DFT results

Al₃Cu₃Se₈Si (space group P4̄, #81) by HSE06 -> density 4.557 g/cm³, mean distance to the nearest neighbour 2.372 Å, lattice constant a 5.648 Å, lattice constant c 10.64 Å, mean distance from the Al site to its 4 nearest neighbours 2.403 Å
Cu₄Ga₂ScZr (space group P6̄m2, #187) by r2SCAN -> density 7.271 g/cm³, mean distance to the nearest neighbour 2.555 Å, lattice constant a 4.178 Å, lattice constant c 8.003 Å, mean distance from the Cu site to its 11 nearest neighbours 2.676 Å
AgBa₂NZn (space group P4/mmm, #123) by r2SCAN -> density 5.901 g/cm³, mean distance to the nearest neighbour 2.631 Å, lattice constant a 5.788 Å, lattice constant c 3.881 Å, mean distance from the Zn site to its 2 nearest neighbours 1.940 Å
BrNSrZn (space group R3̄m, #166) by r2SCAN -> density 5.437 g/cm³, mean distance to the nearest neighbour 2.517 Å, lattice constant a 3.629 Å, lattice constant c 39.67 Å, mean distance from the Zn site to its 3 nearest neighbours 2.271 Å